Computed values

Crystal; Symmetry; System; Theory; Result
BaSrCuO3; Imm2, no. 44; -; PBEsol; mean density of states in a window of roughly ±0.2 eV centred on EF 0.119 states/eV per atom
VMoN2; Pmm2, no. 25; -; PBE; "mean density of states in a window of roughly ±0.2 eV centred on EF 0.495 states/eV per atom; average band velocity magnitude at EF 3.751 10⁵ m/s"
ZrSeTe; -; sheet, +1% uniaxial strain in its plane, at right angles to a shortest lattice vector; WC; mean density of states in a window of roughly ±0.2 eV centred on EF 0.260 states/eV per atom
MgW; Cmmm, no. 65; -0.75% biaxial strain in the (001) plane; PBEsol; "mean density of states in a window of roughly ±0.2 eV centred on EF 0.555 states/eV per atom; average band velocity magnitude at EF 5.171 10⁵ m/s; elastic strain energy 2.615 meV per atom; half-trace of the in-plane stress tensor (compression negative) -3.196 GPa"
ZrTi3N4; Cmmm, no. 65; +1.6% biaxial strain in the (001) plane; r2SCAN; "mean density of states in a window of roughly ±0.2 eV centred on EF 0.426 states/eV per atom; elastic strain energy 8.992 meV per atom; half-trace of the in-plane stress tensor (compression negative) 8.741 GPa"
LiZnAuSn; F-43m, no. 216; -; r2SCAN+rVV10; "mean density of states in a window of roughly ±0.2 eV centred on EF 0.214 states/eV per atom; average band velocity magnitude at EF 11.33 10⁵ m/s"
Ta2N3; P-3m1, no. 164; -; r2SCAN; mean density of states in a window of roughly ±0.2 eV centred on EF 0.378 states/eV per atom
Nb3Mo3C4; P4mm, no. 99; at 5 GPa; LAK; mean density of states in a window of roughly ±0.2 eV centred on EF 0.443 states/eV per atom
TaW; Cmme, no. 67; +1% biaxial strain in the (100) plane, other dimensions held; PBEsol; "mean density of states in a window of roughly ±0.2 eV centred on EF 0.726 states/eV per atom; average band velocity magnitude at EF 5.743 10⁵ m/s; elastic strain energy 5.654 meV per atom; half-trace of the in-plane stress tensor (compression negative) 5.508 GPa"
InGaNAs; R3m, no. 160; -; WC; mean density of states in a window of roughly ±0.2 eV centred on EF 0.110 states/eV per atom
NbMo; Cmmm, no. 65; -1.5% biaxial strain in the (100) plane; PBEsol; "mean density of states in a window of roughly ±0.2 eV centred on EF 0.590 states/eV per atom; average band velocity magnitude at EF 8.050 10⁵ m/s; elastic strain energy 10.90 meV per atom; half-trace of the in-plane stress tensor (compression negative) -6.868 GPa"
nickel monosilicide; Pmmn, no. 59; +1.5% biaxial strain in the (001) plane; r2SCAN; "mean density of states in a window of roughly ±0.2 eV centred on EF 0.276 states/eV per atom; average band velocity magnitude at EF 5.962 10⁵ m/s"
Mg2PdZn; P4/mmm, no. 123; -0.5% uniaxial strain along [001]; LDA; mean density of states in a window of roughly ±0.2 eV centred on EF 0.295 states/eV per atom
HfTiN2; P-6m2, no. 187; -; LDA; mean density of states in a window of roughly ±0.2 eV centred on EF 0.267 states/eV per atom
GeSi3C4; Pmm2; -1% biaxial strain in the (001) plane; LAK; mean density of states in a window of roughly ±0.2 eV centred on EF 0.169 states/eV per atom
TaS2; -; sheet; PBEsol; "mean density of states in a window of roughly ±0.2 eV centred on EF 0.731 states/eV per atom; average in-plane Young's modulus of the sheet 107.3 N/m"